Simulation summary

When Fe2IrPd [R-3m] is calculated with r²SCAN, the spin-spiral stabilization energy relative to the most stable collinear configuration is 0.0 meV per magnetic atom, the twist rate of the spin spiral is 0 ° per nm, the canting angle from collinear alignment of the spin spiral's closest spins that rotate relative to each other is 0.00 deg and the share of the cost of twisting the spins removed by exchange frustration is 20 %.

We ran r²SCAN on InFeO₃ [C2/m] and found that its spin-spiral stabilization energy relative to the most stable collinear configuration is 0.0 meV per magnetic atom, its canting angle from collinear alignment of the spin spiral's closest spins that rotate relative to each other is 0.00 deg and its twist rate of the spin spiral is 0 ° per nm.

When KMo3O8 [C2/c] is calculated with r2SCAN+U, the spin-spiral stabilization energy relative to the most stable collinear configuration is 0.4 meV per magnetic atom.

We ran r²SCAN on YCoGe [P4/nmm] and found that its spin-spiral stabilization energy relative to the most stable collinear configuration is 0.0 meV per magnetic atom, its twist rate of the spin spiral is 0 ° per nm and its canting angle from collinear alignment of the spin spiral's closest spins that rotate relative to each other is 0.00 deg.

We ran r2SCAN+U on spinel Fe₂CoO₄ and found that its spin-spiral stabilization energy relative to the most stable collinear configuration is 0.0 meV per magnetic atom, its share of the cost of twisting the spins removed by exchange frustration is 30 %, its canting angle from collinear alignment of the spin spiral's closest spins that rotate relative to each other is 0.00 deg and its twist rate of the spin spiral is 0 ° per nm.

We ran r²SCAN on Ni₄FeSiTe₂ [R3m] and found that its spin-spiral stabilization energy relative to the most stable collinear configuration is 0.0 meV per magnetic atom, its twist rate of the spin spiral is 0 ° per nm and its canting angle from collinear alignment of the spin spiral's closest spins that rotate relative to each other is 0.00 deg.

We ran r2SCAN+U on Li₄Mn₃VP₄O₁₆ [Pm] and found that its spin-spiral stabilization energy relative to the most stable collinear configuration is 0.0 meV per magnetic atom, its share of the cost of twisting the spins removed by exchange frustration is 20 %, its canting angle from collinear alignment of the spin spiral's closest spins that rotate relative to each other is 0.00 deg and its twist rate of the spin spiral is 0 ° per nm.

We ran r²SCAN on CrMn₂S₃ [Ibam] and found that its spin-spiral stabilization energy relative to the most stable collinear configuration is 1.9 meV per magnetic atom, its twist rate of the spin spiral is 337 ° per nm, its spin-spiral wavelength λ is 11 angstrom and its canting angle from collinear alignment of the spin spiral's closest spins that rotate relative to each other is 15 deg.